Calculated properties

crystal	space group	functional	result
ZrYPSe	R3m, no. 160	DFT-r2SCAN	ρλ along the worst axis 88.4 ×10⁻¹⁶ Ω m²
Sn2PdLa	Cmcm, no. 63	DFT-r2SCAN	ρλ along the worst axis 32.7 ×10⁻¹⁶ Ω m²
SnRh3Mg2	Cmmm, no. 65	DFT-r2SCAN	ρλ along the worst axis 19.6 ×10⁻¹⁶ Ω m²
Bi4Au4Sr3	Immm, no. 71	r²SCAN+rVV10	ρλ along the worst axis 124 ×10⁻¹⁶ Ω m²
Y5Si2Bi	I4/mcm	DFT-r2SCAN	ρλ along the worst axis 39.5 ×10⁻¹⁶ Ω m²; transport spin polarisation 41 %
Au2PdTe4	Imma, no. 74	r²SCAN+rVV10	ρλ along the worst axis 38.2 ×10⁻¹⁶ Ω m²
Cr2C	Pnnm, no. 58	DFT-r2SCAN	ρλ along the worst axis 132 ×10⁻¹⁶ Ω m²
Al16Ir9La2	Immm, no. 71	DFT-r2SCAN	ρλ along the worst axis 77.3 ×10⁻¹⁶ Ω m²
Co2Fe	I4/mmm, no. 139	DFT-r2SCAN	ρλ along the worst axis 10.8 ×10⁻¹⁶ Ω m²; transport spin polarisation 48 %
CuIr2Mg	C2/m, no. 12	DFT-r2SCAN	ρλ along the worst axis 18.1 ×10⁻¹⁶ Ω m²
Rh2CoGe4	C2/m, no. 12	DFT-r2SCAN	ρλ along the worst axis 48.4 ×10⁻¹⁶ Ω m²
RhCoTeO6	P-31c, no. 163	r²SCAN+U	ρλ along the worst axis 66.3 ×10⁻¹⁶ Ω m²; transport spin polarisation -100 %
Pd2GeSi	P21/m	DFT-r2SCAN	ρλ along the worst axis 19.0 ×10⁻¹⁶ Ω m²
Ag8BaAs4	I4/m, no. 87	DFT-r2SCAN	ρλ along the worst axis 80.7 ×10⁻¹⁶ Ω m²
RuCoZrSc	P4mm, no. 99	DFT-r2SCAN	ρλ along the worst axis 17.4 ×10⁻¹⁶ Ω m²; transport spin polarisation -4 %
Pt5Pd6Rh	Immm, no. 71	DFT-r2SCAN	ρλ along the worst axis 7.20 ×10⁻¹⁶ Ω m²; transport spin polarisation 15 %
Sn2AgBa	Cmcm, no. 63	DFT-r2SCAN	ρλ along the worst axis 85.5 ×10⁻¹⁶ Ω m²
Ti2IrGa3	P63/mmc	DFT-r2SCAN	ρλ along the worst axis 30.2 ×10⁻¹⁶ Ω m²
HfCu5Al7	Imm2	DFT-r2SCAN	ρλ along the worst axis 28.4 ×10⁻¹⁶ Ω m²
InAg3La3	C2/m, no. 12	DFT-r2SCAN	ρλ along the worst axis 35.2 ×10⁻¹⁶ Ω m²; transport spin polarisation -6 %
GaNiMn2C	P4/mmm, no. 123	DFT-r2SCAN	ρλ along the worst axis 31.2 ×10⁻¹⁶ Ω m²
Pd2Ni	C2/m, no. 12	DFT-r2SCAN	ρλ along the worst axis 14.7 ×10⁻¹⁶ Ω m²; transport spin polarisation 35 %
La3Zn2	P4/mmm	DFT-r2SCAN	ρλ along the worst axis 66.8 ×10⁻¹⁶ Ω m²
ordered Hf0.5Zr1.5C	P-3m1, no. 164	DFT-r2SCAN	ρλ along the worst axis 30.0 ×10⁻¹⁶ Ω m²
PdMn4Hf5	P4/mmm, no. 123	DFT-r2SCAN	ρλ along the worst axis 211 ×10⁻¹⁶ Ω m²
In4ScY3	P4/mmm, no. 123	DFT-r2SCAN	ρλ along the worst axis 35.2 ×10⁻¹⁶ Ω m²
Nb2Sc2C3	C2/m, no. 12	DFT-r2SCAN	ρλ along the worst axis 29.3 ×10⁻¹⁶ Ω m²
VTi2Hf	P4/mmm, no. 123	DFT-r2SCAN	ρλ along the worst axis 15.6 ×10⁻¹⁶ Ω m²
MoNb8	I4/mmm, no. 139	DFT-r2SCAN	ρλ along the worst axis 6.24 ×10⁻¹⁶ Ω m²
ordered SrAg2In1.5Al0.5	P-4m2, no. 115	DFT-r2SCAN	ρλ along the worst axis 20.0 ×10⁻¹⁶ Ω m²
Ni5Pd2Pt5	C2/m	DFT-r2SCAN	ρλ along the worst axis 9.89 ×10⁻¹⁶ Ω m²; transport spin polarisation 31 %
MnEuO3	Pnma, no. 62	r²SCAN+U	ρλ along the worst axis 28.0 ×10⁻¹⁶ Ω m²; transport spin polarisation 100 %